Calculated properties

Crystal; Space group; System; Functional; Remark; Result
TiMnCoPt; F4̄3m; Sc at the Ti position, 1 in 8; DFT (PBEsol); -; "DOS within ~0.4 eV of EF 0.851 states/eV per atom; spin polarization P close to the Fermi level -10.72 %; net spin magnetization integrated over the cell 42.44 Bohr magnetons; maximum site-projected spin moment 3.545 Bohr magnetons"
Ti3Ta4NbC4; P3m1; Hf substituting for Nb, 1 in 4; hybrid DFT (HSE06); -; DOS within ~0.4 eV of EF 0.466 states/eV per atom
La₃Pd₄; R3̄; -; r2SCAN+SOC; -; DOS within ~0.4 eV of EF 0.577 states/eV per atom
Cu₅SnAs; P4/mmm; Pb at the As position, 1 in 4; r2SCAN+SOC; -; DOS within ~0.4 eV of EF 0.291 states/eV per atom
AlB2-type NbB2; P6/mmm; -; DFT (r2SCAN); -; DOS within ~0.4 eV of EF 0.314 states/eV per atom
HfNb₃WC₅; R3m; Zr at the Hf position, 1 in 4; hybrid DFT (HSE06); doubtful: the cells may differ in a second way, such as a distortion that only some of them made, so their differences needn't come from the stated change; DOS within ~0.4 eV of EF 0.261 states/eV per atom
Mo₃Ru; Pm3̄n; Cu at the Ru position, 1 in 8; DFT (PBEsol); -; DOS within ~0.4 eV of EF 1.025 states/eV per atom
Ta₂Co; I4/mcm; Nb at the Ta position, 1 in 16; BEEF-vdW; -; DOS within ~0.4 eV of EF 0.957 states/eV per atom
Mg₂La; P6₃/mmc; -; DFT (r2SCAN); -; DOS within ~0.4 eV of EF 0.963 states/eV per atom
Y4SiSb2; I-42d; -; SCAN+rVV10; -; DOS within ~0.4 eV of EF 0.765 states/eV per atom
HfTiTe₄; P3̄m1; I at the Te position (site 2 of 4), 1 in 24; mBEEF; -; DOS within ~0.4 eV of EF 0.423 states/eV per atom
Co3Ni; P63/mmc; neutral Ni vacancy, 24-atom cell; DFT (r2SCAN); -; "DOS within ~0.4 eV of EF 0.708 states/eV per atom; spin polarization P close to the Fermi level -62.58 %; net spin magnetization integrated over the cell 36.04 Bohr magnetons; maximum site-projected spin moment 1.957 Bohr magnetons"
Mo₂C (molybdenum hemicarbide); P3̄1m; -; DFT (PBEsol); -; DOS within ~0.4 eV of EF 0.653 states/eV per atom
ZrTi2Nb2N5; I4mm; O substituting for N (next to 5 Ti and 1 Zr), 1 in 25; DFT (r2SCAN); -; DOS within ~0.4 eV of EF 0.401 states/eV per atom
VRu₂Si; P4/mmm; Ta at the vanadium position, 1 in 8; hybrid DFT (HSE06); -; "DOS within ~0.4 eV of EF 0.094 states/eV per atom; spin polarization P close to the Fermi level 70.75 %; maximum site-projected spin moment 1.491 Bohr magnetons"
Ir₃Si₂; P3̄m1; Mn at the Ir position (11-fold site), 1 in 18; BEEF-vdW; -; "DOS within ~0.4 eV of EF 0.252 states/eV per atom; spin polarization P close to the Fermi level -16.74 %; net spin magnetization integrated over the cell 2.717 Bohr magnetons; maximum site-projected spin moment 2.765 Bohr magnetons"
YNi₃Si₂; P6₃/mmc; La at the Y position, 16.7% La; DFT (PBEsol); doubtful: differences from other cells or methods may come from unequal k-meshes, smearings or other settings; DOS within ~0.4 eV of EF 0.597 states/eV per atom
Ca5Ge3H; I4/mcm; -; DFT (LDA); -; DOS within ~0.4 eV of EF 0.488 states/eV per atom
C54 titanium disilicide; Fddd; Ru at the Ti position, 1 in 12; DFT (PBEsol); -; DOS within ~0.4 eV of EF 0.332 states/eV per atom
Ta2W2MoRu5; P2/m; -; hybrid DFT (HSE06); -; DOS within ~0.4 eV of EF 0.432 states/eV per atom
La₂AgAl₇; P4̄m2; -; BLYP; -; DOS within ~0.4 eV of EF 0.400 states/eV per atom
Nb₄InC₂Se; P6̄m2; N at the C position, 25% N; hybrid DFT (HSE06); -; DOS within ~0.4 eV of EF 0.359 states/eV per atom
Sr₃Mg₂; P4/mbm; K at the Sr position (14-fold site), 1 in 24; DFT (r2SCAN); -; DOS within ~0.4 eV of EF 0.987 states/eV per atom
MgScRhPt; F-43m; -; DFT (r2SCAN); doubtful; DOS within ~0.4 eV of EF 0.374 states/eV per atom